Sr8Ca (I4/mmm), (100) slab, 12.4 Å slab
functional: HSE
remark: doubtful: it includes the strain energy of another functional's geometry
E_surf: 0.42 J m⁻²

Zr3Co2PtAl3 (P-62m), (10-10) slab, 18.0 Å slab
functional: HSE
remark: doubtful: it includes the strain energy of another functional's geometry
E_surf: 2.24 J m⁻²

ZrNi2Cu (I4/mmm), (100) slab, 7.6 Å slab
functional: r²SCAN
E_surf: 2.16 J m⁻²

ordered Cd0.8Hg0.2O (I4/m), (001) slab, 4.7 Å slab
functional: PBEsol+D3(BJ)
remark: doubtful: it includes the strain energy of another functional's geometry
E_surf: 1.18 J m⁻²